Calculated properties

LDA run on ordered MgS0.5Se0.5 (space group P-4m2) finished: volume = 23.5 Å³ per atom
PET-MAD-S 1.6 (machine-learned potential) run on ordered Ba0.5Sr0.5F (space group R-3m) finished: bulk modulus = 35 GPa
HSE06 run on TaVNbRu (space group P4mm), fixed TaVMoRu cell finished: lowest optical phonon at the zone centre (negative if imaginary) = 146.5 cm⁻¹
r2SCAN run on MnNiGa (space group P6_3/mmc) finished: net moment = 1.31 μB per atom
GLLB-SC run on Hg2Zn4S3Se3 (space group P3m1), -1% uniaxial strain along [0001] finished: calculated smallest direct gap = 1.337 eV
r2SCAN+D3(BJ) run on ZnBiI (space group Cmcm), +1.6% uniaxial strain along [001], other dimensions held finished: lowest optical phonon at the zone centre (negative if imaginary) = 14.27 cm⁻¹
HSE06 run on CsHgInBr6 (space group P312) finished: calculated band gap = 3.39 eV
N12 run on Zr2CN (space group P3m1) finished: volume = 12.1 Å³ per atom
r2SCAN+rVV10 run on TiMoTe4 (space group Pmmn) (remark: without LO-TO splitting) finished: top optical phonon = 284 cm⁻¹
N12 run on TiTaCN (space group R-3m) (remark: doubtful: it includes the strain energy of another functional's geometry) finished: energy of formation = -1.04 eV per atom
r2SCAN+D3(BJ) run on SiS (space group Cmc2_1), biaxially strained by +3% in the (010) plane finished: lowest optical phonon at the zone centre (negative if imaginary) = 23.89 cm⁻¹
PBEsol run on In5PN2Sb2 (space group C2/m) finished: volume = 20.0 Å³ per atom
rVV10 run on I8BrCl3 (space group P1) finished: bulk modulus = 12 GPa
r2SCAN run on PbCd2SeTe2 (space group Cm), +0.75% strain applied along the [010] axis finished: lattice constant a = 15.43 Å, lattice constant b = 4.573 Å, lattice constant c = 6.612 Å, density = 5.816 g/cm³, mean distance to the nearest neighbour = 2.786 Å, shortest distance from Te to its first shell of neighbours = 2.843 Å
r2SCAN+SOC run on Li2RbPS4 (space group I-42m) finished: mean electron mass = 0.64 electron masses
HSE12 run on BaPt3 (space group R-3m), -4.5% strain applied along the [11-20] axis finished: volume = 23.8 Å³ per atom
r2SCAN run on Sc2Co3Ir (space group R-3m) finished: volume = 13.9 Å³ per atom
PBEsol run on Al4N3P (space group P-43m) finished: bulk modulus = 156 GPa
HSE06 run on InGa2BPN3 (space group Cm) (remark: without LO-TO splitting) finished: top optical phonon = 1013 cm⁻¹
PBEsol run on Mg5ZnS3Se3 (space group R3) finished: volume = 23.7 Å³ per atom
PBEsol on HSE06 bands with spin–orbit coupling run on tetragonal SiS2 (space group I-42d) finished: electron mobility at 300 K (mean over directions) = 131.0 cm²/(V s), electron mobility at 300 K (in the basal plane) = 119.2 cm²/(V s), electron mobility at 300 K (along c) = 154.7 cm²/(V s), electron mobility at 300 K (along the stress) = 119.2 cm²/(V s), electron mobility at 300 K (across the stress, on average) = 136.9 cm²/(V s), hole mobility at 300 K (mean over directions) = 23.15 cm²/(V s)
PET-OMAD-S (machine-learned potential) run on half-Heusler ZrIrAs (space group F-43m) finished: shear modulus (Hill average) = 46.92 GPa, Young's modulus (Hill average) = 127.6 GPa, elastic constant C11 = 198.2 GPa, elastic constant C12 = 128.0 GPa, elastic constant C44 = 56.98 GPa, Poisson's ratio (Hill average) = 0.359
MACE-MPA-0+D3(BJ) (machine-learned potential) run on In4TeSe2S (space group Pm) (remark: without LO-TO splitting) finished: top optical phonon = 266 cm⁻¹
r2SCAN run on MgInAl (space group Imma) finished: density = 4.119 g/cm³, mean distance to the nearest neighbour = 2.831 Å, lattice constant a = 5.257 Å, lattice constant b = 6.901 Å, lattice constant c = 7.384 Å, mean distance from the In site to its 6 nearest neighbours = 2.986 Å